A Zn atom (bonded to 3 O; to 4 O without the defect; 1.73 Å from the defect) at an O vacancy (charge 0; the missing O was bonded to 2 In and 2 Zn; nearest metals Zn at 1.6 Å, Zn at 1.7 Å, In at 2.0 Å, In at 2.3 Å and Ga at 3.3 Å) in amorphous In-Ga-Zn oxide (In:Ga:Zn = 5:1:3) was studied in DFT-r2SCAN (remark: such values missed their lab check; a learned potential made the glass; the structure isn't a minimum in HSE06; the sign means little, as η is near 1), where its ⁶⁷Zn C_Q equals -12.3 MHz and its EFG asymmetry parameter η equals 0.95.
Within ωB97X-D3(BJ), the transition state of the gas-phase protolysis Rh(EtCp)(chd) + HCl → Rh(chd)Cl + EtCpH (singlet path; EtCpH: 1-ethylcyclopentadiene, chd: 1,3-cyclohexadiene) is found to have a r(Rh–C) for the bond being broken of 2.22 angstrom, a bond order (Mayer) of the Rh–C bond undergoing cleavage of 1.55, a r(H–Cl) for the bond being broken of 1.93 angstrom, a bond order (Mayer) of the H–Cl bond undergoing cleavage of 0.28, an incipient Rh–Cl bond distance of 3.47 angstrom and a forming-bond Rh-Cl Mayer BO of 0.12.
Within RPBE, O diffusion along the coincidence interface of Cu(111) with Al-terminated wurtzite AlN(0001) (matched at 13:9 surface cells, rotated by 13.9°, AlN strained by -2.2% and -2.2%) (remark: the same calculation in r2SCAN missed its lab check; an idealized interface) is found to have a segregation energy referenced to the solute's lowest-energy site in bulk Cu (negative values favor segregation) of -2.56 eV.
Within r2SCAN+rVV10//rev-vdW-DF2, AlF3 adsorbed on Al-terminated NiAl(100) (remark: the same calculation in rev-vdW-DF2 missed its lab check on binding energies) is found to have a G_ads (harmonic), 10 Pa, 200 °C of -1.85 eV, a G_ads (harmonic), 10 Pa, 300 °C of -1.60 eV and a G_ads (harmonic), 10 Pa, 400 °C of -1.35 eV.